Computed values

a-SiO2 with a surface OH coverage of 4.1 per nm², reaction O-[C5H13O2Si]* + Hf(NEtMe)4 → O-Hf(NEtMe)3* + [C5H13O2Si]NEtMe (Hf(NEtMe)4 = tetrakis(ethylmethylamido)hafnium) at a full inhibitor layer of trimethoxy(propyl)silane (bound by Si(nPr)(OMe)3 + H* → SiC5H13O2* + CH4O; 2.8 per nm²), less one molecule per cell,, A = 1.45 nm² per cell by optB88-vdW//r²SCAN+rVV10 (remark: not checked against measurements; crowded by its periodic images; one patch of a glass that a learned potential made; the slab has a lower form) → activation energy from the adsorbed state 2.44 eV
otherwise Cl-covered Si(001)-2×1, reaction H2S(g) → SH* + H* (dissociative adsorption) at the two atoms of one dimer (bare Si and bare Si), 2.36 nm² cell by rev-vdW-DF2//r²SCAN+rVV10 (remark: r2SCAN+rVV10 missed its lab check on barriers) → activation barrier relative to the adsorbed state 0.25 eV, transition state energy with respect to the isolated reactants -0.89 eV, reverse activation energy 1.68 eV